Crystal & Symmetry & System & Functional & Density of states within about 0.2 eV of the Fermi energy [states/eV per atom] & Spin polarization near E$_{F}$ [%] & Maximum site-projected spin moment [μ_B] \\
\hline
FeMn$_{2}$B$_{2}$ (101) surface & P4/mbm & 7.7 Å film & DFT-HSE06 & 0.307 & 11.30 & 3.635 \\